Computed values

| Crystal | Space group | System | Method | Remark | Result |
|---|---|---|---|---|---|
| ZrCS | C2/m | (010) surface, 7.2 Å film | DFT-PBE | - | density of states N(E) averaged over approximately EF ± 0.4 eV 0.485 states/eV per atom |
| Al₄N₃P | P3m1 | neutral vacant N site (VN) (site 1 of 3), 32-atom supercell | SCAN | - | density of states N(E) averaged over approximately EF ± 0.4 eV 0.121 states/eV per atom |
| ScTaMo₄ intermetallic | F4̄3m | - | revPBE | - | density of states N(E) averaged over approximately EF ± 0.4 eV 0.582 states/eV per atom |
| Ba2NbTiO6 | P4/mmm | - | DFT-PBE | - | density of states N(E) averaged over approximately EF ± 0.4 eV 0.215 states/eV per atom |
| Hf2S2SeTe | Pm | neutral F interstitial, 24-atom cell | SCAN | - | density of states N(E) averaged over approximately EF ± 0.4 eV 0.157 states/eV per atom |
| NbSn2 | Fddd | Sb substituting for Sn (site 2 of 2), 12.5% Sb | DFT (LDA) | - | density of states N(E) averaged over approximately EF ± 0.4 eV 0.495 states/eV per atom |
| hafnium cobalt nickel silicide (Hf₂CoNi₃Si₄) | C222 | - | DFT-r2SCAN | - | density of states N(E) averaged over approximately EF ± 0.4 eV 0.435 states/eV per atom; spin polarization near the Fermi level -0.91 %; maximum local spin moment 0.976 μ_B |
| rock-salt LaS | Fm-3m | - | DFT-PBE | - | density of states N(E) averaged over approximately EF ± 0.4 eV 0.557 states/eV per atom; ħω_p (directional average) 5.677 eV; mean ρ0 × λ over crystal directions 11.20 10⁻¹⁶ Ω m² |
| hafnium tantalum carbide (HfTaC₂) | R3̄m | neutral vacant C site (VC), 28-atom supercell | DFT-PBE | - | density of states N(E) averaged over approximately EF ± 0.4 eV 0.252 states/eV per atom |
| Mo3ReS8 | Imm2 | Sb substituting for S (site 2 of 4), 6.25% Sb | PBE+D3(BJ) | doubtful | density of states N(E) averaged over approximately EF ± 0.4 eV 0.149 states/eV per atom |
| cobalt nickel silicide (Co₂NiSi₆) | C2/m | Cu substitutional on Ni (CuNi), site fraction 1/4 | DFT-r2SCAN | - | density of states N(E) averaged over approximately EF ± 0.4 eV 0.198 states/eV per atom |
| vanadium niobium sulfide (VNbS₄) | P6̄m2 | - | DFT (LDA) | - | density of states N(E) averaged over approximately EF ± 0.4 eV 0.648 states/eV per atom; spin polarization near the Fermi level -8.86 %; maximum local spin moment 0.640 μ_B |
| CMoSiW | P31m | - | SCAN | - | density of states N(E) averaged over approximately EF ± 0.4 eV 0.400 states/eV per atom |
| GeSi4C | P3m1 | - | DFT-PBEsol | - | density of states N(E) averaged over approximately EF ± 0.4 eV 0.087 states/eV per atom |
| lanthanum ruthenium indium silicide (La₂Ru₆InSi₃) | Pmm2 | Sr substitutional on La (SrLa) (next to 2 In, 2 La, 12 Ru and 4 Si), site fraction 1/4 | vdW-DF-C09 | - | density of states N(E) averaged over approximately EF ± 0.4 eV 0.816 states/eV per atom |
| CaCu5-type LaNi₅ | - | - | DFT-r2SCAN | - | density of states N(E) averaged over approximately EF ± 0.4 eV 0.830 states/eV per atom; spin polarization near the Fermi level -53.89 %; maximum local spin moment 0.502 μ_B |
| S₄SbV | P6̄m2 | Ti substitutional on vanadium (Ti_{V}), site fraction 1/4 | DFT (LDA) | - | density of states N(E) averaged over approximately EF ± 0.4 eV 0.584 states/eV per atom; spin polarization near the Fermi level -4.02 %; total spin moment ms of the cell 2.309 μ_B; maximum local spin moment 0.664 μ_B |
| TaNb3Se8 | P2/m | neutral Se vacancy (site 2 of 4), 24-atom cell | WC | - | density of states N(E) averaged over approximately EF ± 0.4 eV 0.613 states/eV per atom |
| hafnium zirconium nitride (Hf₃ZrN₄) | Pm3̄m | S substitutional on N (SN) (next to 4 Hf and 2 Zr), site fraction 1/16 | AM05 | - | density of states N(E) averaged over approximately EF ± 0.4 eV 0.298 states/eV per atom |
| barium strontium silicide (Ba₂SrSi₆) | P1̄ | - | DFT-PBEsol | - | density of states N(E) averaged over approximately EF ± 0.4 eV 0.320 states/eV per atom |
| Au₂Ag₃Cu₃ intermetallic | P4mm | Cd substitutional on Au (CdAu) (next to 4 Ag and 8 Cu), site fraction 1/8 | WC | - | density of states N(E) averaged over approximately EF ± 0.4 eV 0.264 states/eV per atom |
| C₆GeSi₇ | Cm | Al substitutional on Si (AlSi) (site 2 of 7), Al doping level: 14.3% | DFT-PBE | doubtful | density of states N(E) averaged over approximately EF ± 0.4 eV 0.106 states/eV per atom |
| HfSe₃TeZr | P3m1 | neutral vacant Hf site (VHf), 24-atom supercell | r2SCAN+D3(BJ) | - | density of states N(E) averaged over approximately EF ± 0.4 eV 0.193 states/eV per atom |
| B₃C₅Cs | Amm2 | neutral vacant B site (VB) (next to 2 B and 1 C), 36-atom supercell | DFT-PBEsol | - | density of states N(E) averaged over approximately EF ± 0.4 eV 0.163 states/eV per atom |